| Crystal | Space group | Case | Theory | Remark | E_f [eV] |
|---|---|---|---|---|---|
| BiSbSe3 | Pmn21 | O_i^{0} defect, supercell size: 40 atoms, reference: pure elements | MACE-MPA-0+D3(BJ) (machine-learned potential) | - | -0.85 |
| TiCo2NiSi5 | P3m1 | Ni_Co^{0} defect (next to 5 Si and 3 Ti), supercell size: 36 atoms, reference: pure elements | r2SCAN | - | -0.16 |
| Sc7AlN8 | P2/m | V_Sc^{0} defect (site 3 of 5), supercell size: 32 atoms, reference: pure elements | BEEF-vdW | doubtful: it includes the strain energy of another functional's geometry | 9.15 |
| Ba4PbSn3O12 | Im-3m | neutral Li interstitial, 40-atom cell, from the pure elements | PET-MAD-S 1.6 (machine-learned potential) | - | -0.95 |
| W3MoS8 | P-6m2 | W_Mo^{0} defect, supercell size: 48 atoms, reference: pure elements | HSE06+D3(BJ) | doubtful: it includes the strain energy of another functional's geometry | 0.16 |
| SrCaCu2P2 | P-3m1 | Ca_Cu^{0} defect, supercell size: 24 atoms, reference: pure elements | HSE06 | doubtful: it includes the strain energy of another functional's geometry | 2.20 |
| V7Zn | R-3m | Vac_V^{0} defect (next to 13 V and 1 Zn), Zn-rich limit, 32-atom supercell | PBEsol | - | 2.93 |
| BiIn2SbTe6 | - | neutral Te vacancy (site 1 of 6) in a sheet, 20-atom cell, from the pure elements | HSE06 | doubtful: it includes the strain energy of another functional's geometry | 1.00 |
| TiVSi4 | C2/m | Vac_Ti^{0} defect, supercell size: 36 atoms, reference: pure elements | LDA | doubtful: it includes the strain energy of another functional's geometry | 2.45 |
| HgZnSe2 | P1 | V_Zn^{0} defect (site 1 of 2), supercell size: 32 atoms, reference: pure elements | r2SCAN | - | 3.22 |
| PtAlO4 | I41md | V_Pt^{0} defect, supercell size: 24 atoms, reference: pure elements | PET-MAD-S 1.6 (machine-learned potential) | - | 8.57 |
| FeSeS | P213 | Se_S^{0} defect, supercell size: 24 atoms, reference: pure elements | rMS-RPBEl | doubtful: it includes the strain energy of another functional's geometry | 0.30 |
| Cs2LiYI6 | Fm-3m | V_Li^{0} defect, supercell size: 40 atoms, reference: pure elements | PBEsol | - | 2.92 |
| BaRh3Ge2 | Imma | V_Ge^{0} defect, supercell size: 36 atoms, reference: pure elements | r2SCAN | - | 2.88 |
| Ba2PtInO6 | Fm-3m | V_Ba^{0} defect, supercell size: 30 atoms, reference: pure elements | MACE-MPA-0 (machine-learned potential) | - | 7.69 |
| YSc3In2N6 | Amm2 | neutral N vacancy (next to 2 In, 3 Sc and 1 Y), 24-atom cell, from the pure elements | PBEsol | - | 2.32 |
| Mg2Hg4Se3Te3 | P1 | V_Hg^{0} defect (site 3 of 4), supercell size: 36 atoms, reference: pure elements | WC | doubtful: it includes the strain energy of another functional's geometry | 2.25 |
| Cs5AgO2Te | P4/mmm | V_O^{0} defect, supercell size: 36 atoms, reference: pure elements | HSE06 | doubtful: it includes the strain energy of another functional's geometry | 3.23 |
| Hf4NiSi | I422 | V_Hf^{0} defect, supercell size: 24 atoms, reference: pure elements | PBEsol | - | 3.28 |
| MoNi2Si3 | Pmc21 | Ni_Si^{0} defect (9-fold site), supercell size: 24 atoms, reference: pure elements | vdW-DF-cx | doubtful: it includes the strain energy of another functional's geometry | 2.42 |
| SnGe2Si13 | Cm | V_Si^{0} defect (site 6 of 9), supercell size: 32 atoms, reference: pure elements | HSE06 | doubtful: it includes the strain energy of another functional's geometry | 2.23 |
| RbGeO6I | P312 | neutral O vacancy, 27-atom cell, from the pure elements | r2SCAN+rVV10 | - | 1.79 |
| Zr2Cu2Ga3 | P21/m | H_i^{0} defect, supercell size: 28 atoms, reference: pure elements | r2SCAN+SOC | doubtful: it includes the strain energy of another functional's geometry | -0.06 |
| ScZr4N | P-1 | V_N^{0} defect, supercell size: 36 atoms, reference: pure elements | HSE06 | doubtful: it includes the strain energy of another functional's geometry | 3.92 |
| HfTiMo2N2 | Pm | neutral Hf interstitial, 24-atom cell, from the pure elements | SG4 | doubtful: it includes the strain energy of another functional's geometry | 6.60 |
| Y2Ni3ZnGa4 | P-4m2 | neutral Ni vacancy (5-fold site), 30-atom cell, from the pure elements | SevenNet-l3i5 (machine-learned potential) | - | 0.79 |
| Na4MoN2O2 | P-1 | V_O^{0} defect (4-fold site), supercell size: 36 atoms, reference: pure elements | HSE06 | - | 4.77 |
| YPt2Al | R-3m | V_Pt^{0} defect, supercell size: 32 atoms, reference: pure elements | rev-vdW-DF2 | doubtful: it includes the strain energy of another functional's geometry | 1.62 |
| Ca3PdAg2 | P4/mmm | V_Ca^{0} defect (14-fold site), supercell size: 24 atoms, reference: pure elements | BEEF-vdW | doubtful | 1.47 |
| Cd5ZnS3Se3 | P3m1 | S_Se^{0} defect (site 3 of 3), supercell size: 36 atoms, reference: pure elements | r2SCAN | - | -0.16 |
| TiNbMo6 | Amm2 | Ti_Mo^{0} defect (site 1 of 4), supercell size: 32 atoms, reference: pure elements | r2SCAN | - | 0.02 |
| MgH4O2Br2 | C2/m | neutral O interstitial, 27-atom cell, from the pure elements | MACE-MPA-0 (machine-learned potential) | - | 0.41 |